At the TASK level, O_i point defect near the SiO₂-on-Si₃N₄ interface (1.4 Å from interface 2 in a-Si₃N₄, bonded to 2 Si for q = +2 and to 2 Si for q = -2) (remark: one site in one model; a metastable level in HSE06; the glass itself may hold the carrier; its depth differs with its charge; the same calculation in HSE06 missed its lab check) shows a transition level above valence band of amorphous Si3N4 (0/-1) of 0.74 eV and a transition level above valence band of amorphous Si3N4 (-1/-2) of 0.09 eV.
According to binary-encounter-Bethe (BEB) theory on Hartree-Fock orbitals with an ωB97M-V threshold, gaseous AlCl2(OH) (name: dichloro(hydroxo)aluminium) (remark: this method missed its lab check) has a peak total electron-impact ionization cross section of 9.96 Å².
At the r²SCAN level, an O atom (bonded to 3 Ga; 2.44 Å from the defect) at interstitial H (charge -1; as H on metal; nearest metals Ga at 1.6 Å, Ga at 1.9 Å, Ga at 2.9 Å, Ga at 3.0 Å and Ga at 3.4 Å) in Ga₂O₃ in the amorphous phase (remark: such values missed their lab check; a learned potential made the glass; usually not the lowest form at this charge; includes a lasting rearrangement of the glass) shows a quadrupole coupling C_Q of ¹⁷O of 6.34 MHz and a field-gradient asymmetry η of 0.51.
At the r²SCAN level, an O atom (bonded to 1 In and 3 Zn; 3.18 Å from the defect) at interstitial H (charge +1; as a hydroxyl; nearest metals Zn at 2.3 Å, Zn at 2.4 Å, Zn at 2.5 Å, Ga at 2.6 Å and In at 2.9 Å) in a-InGaZnO₄ obtained at a quenching rate of 3 K ps⁻¹ (remark: such values missed their lab check; a learned potential made the glass; includes a lasting rearrangement of the glass) shows a quadrupole coupling C_Q of ¹⁷O of -2.94 MHz and a field-gradient asymmetry η of 0.15.
At the LAK on r2SCAN geometries level, an O atom (bonded to 2 Ga and 1 Zn; 3.89 Å from the defect) at an O vacancy (charge 0; the missing O was bonded to 2 Ga and 1 Zn; nearest metals Ga at 1.5 Å, Ga at 1.7 Å, Zn at 2.6 Å, Zn at 3.2 Å and Ga at 3.6 Å) in amorphous Ga-Zn oxide (Ga:Zn = 2:1) (remark: such values missed their lab check; a learned potential made the glass) shows a quadrupole coupling C_Q of ¹⁷O of 4.78 MHz.
At the binary-encounter-Bethe (BEB) theory on G0W0 levels//ωB97X-D3(BJ) level, gaseous WF5(NHMe) (name: pentafluoro(methylamido)tungsten) (remark: not checked against measurements) shows a total electron-impact ionization cross section at 100 eV of 14.9 Å², a total electron-impact ionization cross section at 200 eV of 13.3 Å², a total electron-impact ionization cross section at 500 eV of 8.62 Å² and a total electron-impact ionization cross section at 1000 eV of 5.44 Å².
According to r2SCAN on HSE06 geometries, cobalt substituting for hafnium in zircon-type HfSiO₄ (charge 0, spin 5/2, about Cs symmetry, nucleus: O with 1 Si at 1.63 Å, 1 Co at 1.98 Å and 1 Hf at 2.23 Å, 1.98 Å from the atom with the most spin) (remark: the sign means little, as η is near 1) has a quadrupole coupling eQVzz/h of ¹⁷O of -2.73 MHz.
According to r²SCAN, the In-Ni pair (In on Ag's site and Ni on Ag's site) in Ag in Fm-3m (108-site supercell) (remark: not checked against measurements; only an order of magnitude, with no vibrational entropy) has a log10 of the equilibrium pairing constant (the pairs' concentration over the product of the lone atoms', all per host atom, in dilute solution at 100 °C) of 2.5 and a log10 of the equilibrium pairing constant (the pairs' concentration over the product of the lone atoms', all per host atom, in dilute solution at 400 °C) of 1.9.
At the HSE06 ΔSCF on r2SCAN geometries level, a Zn atom (neighbours O at 1.96, 1.98 and 2.03 Å; H at 1.73 Å; nearest metal Ga at 2.75 Å; 1.73 Å from the defect) at interstitial H (charge -1; as H on metal; nearest metals Zn at 1.7 Å, In at 2.0 Å, In at 2.8 Å, Zn at 3.1 Å and Ga at 3.4 Å) in amorphous In-Ga-Zn-O (In:Ga:Zn = 1:1:2) (remark: not checked against measurements; a learned potential made the glass; usually not the lowest form at this charge; without the cell's charged background, about 0.2 eV higher per unit of positive charge) shows a core-level Zn 2p binding-energy shift (relative to its element's mean in the defect-free film) of -0.06 eV.
According to RPBE//r2SCAN+rVV10, the etch step (*O)SiF3 + CF3(g) → *OCF3 + SiF3(g) (CF3• breaking the last Si-O back bond, from the O side; once the site has reacted with 1 HF) on a-SiO₂ with 4.1 F/nm² (Si site with initial d(Si–F) = 1.56, 1.56, 1.57 Å and d(Si–O) = 1.60 Å, 1.45 nm² supercell) (remark: r2SCAN+rVV10 missed its lab check on barriers; one patch of a glass that a learned potential made; one site of one small amorphous model; semilocal DFT tends to lower or remove radicals' barriers; the surface is metastable, as it has a lower form) has an activation barrier (from the adsorbed state) of 2.22 eV, a transition-state energy (relative to the separated reactants) of 2.51 eV and a reverse barrier (from the adsorbed products) of 0.52 eV.
According to r2SCAN-D4//ωB97X-D3(BJ), the gas-phase dissociative ionization e⁻ + CrCp(CO)(NO) → Cr(CO)(NO)⁺ + Cp + 2 e⁻ (remark: not checked against measurements) has a thermochemical threshold energy at 0 K of 11.38 eV.
According to r²SCAN, an In atom (bonded to 5 O; to 6 O without the defect; 2.52 Å from the defect) at an O vacancy (charge +2; the missing O was bonded to 4 In; nearest metals In at 2.4 Å, In at 2.4 Å, In at 2.5 Å, In at 2.6 Å and Zn at 3.7 Å) in amorphous ternary oxide containing indium and zinc in a mole ratio of 5 to 1 (remark: not checked against measurements; a learned potential made the glass; without the cell's charged background, about 0.2 eV higher per unit of positive charge; with the core hole its sign may differ) has an initial-state In 1s binding-energy shift (relative to its element's mean in the defect-free film) of 0.30 eV and an initial-state In 1s binding-energy shift (relative to the same atom without the defect) of 0.39 eV.
According to harmonic transition-state theory on r2SCAN+rVV10//rev-vdW-DF2, the reaction cyclo[CH(SiCl3)CHCHCHCH]* → (Cp)* + SiCl3* on Si/Ti-terminated C54-TiSi2(131) (axes a < b < c) (remark: the same calculation in rev-vdW-DF2 missed its lab check on barriers) has a log10 of the forward rate constant in s⁻¹ (200 °C) of 7.4, a log10 of the forward rate constant in s⁻¹ (300 °C) of 8.5, a log10 of the forward rate constant in s⁻¹ (400 °C) of 9.3, a log10 of the backward rate constant in s⁻¹ (300 °C, per site at unit coverages) of -10.5 and a log10 of the reaction probability per collision from the gas (300 °C) of 0.0.
At the HSE06 on r2SCAN+rVV10 geometries level, Hf₀.₅Zr₀.₅O₂ with the monoclinic P21/c structure, Ho acceptors on 12.5% of the cation sublattice, O-site vacancies (3.12%) providing charge compensation (zero stress, one Hf₁₄Zr₁₄Ho₄O₆₂ special quasirandom structure (SQS)) (remark: not checked against measurements) shows an energy relative to the polar Pca21 phase of -39.4 meV per formula unit.
According to ωB97M-V//r2SCAN+rVV10, the reaction In* + 3 F* + 2 Hacnac(g) → In vacancy + InF(acnac)2(g) + 2 HF(g) (acnac = 4-iminopent-2-en-2-olate) at a top In atom (originally bonded to 6 F) on InF₃ (011̄2) (cell area 1.17 nm²) (remark: r2SCAN+rVV10 missed its lab check on which materials etch) has an overall reaction energy per atom removed of 3.54 eV.
At the rev-vdW-DF2 level, the band of the umbrella of CH3 bonded to C (mixed with the C-C stretch of CH bonded to two C and Ru; bend of CH bonded to two C and Ru; one mode per cell) at the reacting site after the step Ru(EtCp)2 → C14H17Ru* + H* (Ru(EtCp)2 dissociates at a C-H bond of an ethyl's CH3) on Ir(111), with a quarter layer of O in fcc hollows (2×2) (simulation cell of 1.0 nm²) (remark: not checked against measurements; the product may have lower forms) shows an infrared intensity (per cell, field normal to the surface) of 0.1 km/mol.